{"compound": "cleavage of SiHCl3* into SiHCl2* + Cl* on a CoSi2(111) slab terminated by Si and pre-covered by 6.3 CH2CHCH2 per nm²", "system": "simulation cell of 1.12 nm² in the surface plane", "method": "harmonic transition-state theory on r2SCAN+rVV10//rev-vdW-DF2", "remark": "the same calculation in rev-vdW-DF2 missed its lab check on clean surfaces' barriers; the surface itself rearranges; the layer rearranges into a higher form than its reference, and a lower one may exist; an adsorbed state may be short-lived; the search may have missed a lower arrangement of the layer; the barrier may be too low, as DFT didn't follow the whole path", "log10 of the backward rate constant in s⁻¹ (300 °C, per site at unit coverages)": -7.3}